{"formula": "RuO₂ (ruthenium dioxide)", "sg": "P4₂/mnm, tetragonal", "case": "shear strain of +5.4% between the [110] and [001] directions", "xc": "HSE06 hybrid DFT", "electronic density of states near the Fermi level (within about 0.2 eV) [states/eV per atom]": 0.195}
{"formula": "hcp cadmium", "sg": "P6₃/mmc, hexagonal", "xc": "DFT-LDA", "remark": "doubtful", "electronic density of states near the Fermi level (within about 0.2 eV) [states/eV per atom]": 0.205, "average Fermi velocity [10⁵ m/s]": 14.03}